First-principles data

PBEsol predicts that Al2 Ba1 O4 (P6_322) has a calculated band gap of 3.95 eV. In the lab, Al2 Ba1 O4 (P63) shows a band gap of 5.8 eV (approximate).

LDA gives Na1 O2 Y1 (P6_3/mmc) (+2% uniaxial strain along [11-20]) (remark: without LO-TO splitting) an ω_max(Γ) of 525 cm-1.

r2SCAN+SOC predicts that Si1 Ta5 (Cmmm) has a calculated band gap of 0.00 eV.

MACE-MPA-0 (machine-learned potential) gives Cr3WSb8 (P422) an average volume per atom of 21.0 Å^3/atom.

HSE06 predicts that Nb1 O12 Yb6 (R-3) (on the lattice of Y6NbO12) has an electronic density of states near the Fermi level (within about 0.4 eV) of 0.598 states/eV per atom.

HSE06 predicts that Cd2 Fe3 Si1 (R-3m) has a frequency of the lowest Γ-point optical mode (negative values denote imaginary frequencies) of 107.7 cm-1.

r2SCAN gives F3 Sn1 (Fm-3m) an average volume per atom of 20.6 Å^3/atom.

HSE06 gives Ba1 Ir1 Rh1 Sn2 (I-4m2) a calculated band gap of 0.00 eV.

r2SCAN predicts that In2 Ni4 P1 Sb1 Ti4 (I-4) has a CBM effective mass of 0.59 m_0.

PBEsol gives Ag1 Ga1 Te2 (R-3m) (on the lattice of InGaTe2) an electronic density of states near the Fermi level (within about 0.2 eV) of 0.653 states/eV per atom, an average vF of 6.192 10⁵ m/s, a Drude ħω_p (rms average over x, y and z) of 5.398 eV, an in-plane Drude plasma frequency of 5.499 eV, a free-carrier plasma energy in the c direction of 5.190 eV and a (ρλ)_avg over directions of 11.86 10⁻¹⁶ Ω m².

HSE06 gives O6 Ru1 Sr1 Te1 (P312) (-0.8% uniaxial strain along [0001]) (remark: without LO-TO splitting) an ω_max(Γ) of 696 cm-1.

PBEsol predicts that Al2 As2 Bi1 In1 (Pm) has a frequency of the lowest Γ-point optical mode (negative values denote imaginary frequencies) of 10.75 cm-1.

r2SCAN gives Ag1 Te2 Y1 (P2/m) a frequency of the lowest Γ-point optical mode (negative values denote imaginary frequencies) of 35.88 cm-1, a ⟨ε∞⟩ of 8.683 and a long-wavelength index of refraction (isotropic average) of 2.947.

B1WC predicts that Hg1 Mg4 O6 Zn1 (P-3m1) has a calculated band gap of 2.43 eV.

OFR2 predicts that Be1 In2 N4 Si1 (I-42m) has a calculated direct band gap of 1.314 eV.

HSE06 predicts that C3 Hf1 Ti2 (Immm) has a bulk modulus of 261 GPa.

LDA predicts that La2Au4Zn3Cd (C222) has an electronic density of states near the Fermi level (within about 0.4 eV) of 0.548 states/eV per atom.

HSE06 gives In1 Ir3 V2 (P4/mmm) an average volume per atom of 14.5 Å^3/atom.

MS-B86bl predicts that Ag1 Cu2 Mo1 (P4/mmm) (remark: doubtful: it includes the strain energy of another functional's geometry) has a formation energy per atom of 0.19 eV atom⁻¹.

PBEsol gives Cu2 Mg3 Rh1 (P-3m1) an electrical resistivity at 300 K of 7.8 μΩ·cm.

PBEsol predicts that Cd1 K2 S4 Sn1 (C2) (-0.8% uniaxial strain along [010]) has an average volume per atom of 27.9 Å^3/atom.

DD-r2SCANH predicts that Be1 Mg1 S4 Zn2 (P-42m) (-0.5% biaxial strain in the (100) plane) has a calculated direct band gap of 4.872 eV.

MACE-MPA-0 (machine-learned potential) gives S1 Se3 Zn4 (Cm) (remark: without LO-TO splitting) an ω_max(Γ) of 267 cm-1.

PBEsol predicts that Au2 Ga2 Se1 Te3 (C2) (-1.2% biaxial strain in the (001) plane) has an average volume per atom of 27.8 Å^3/atom.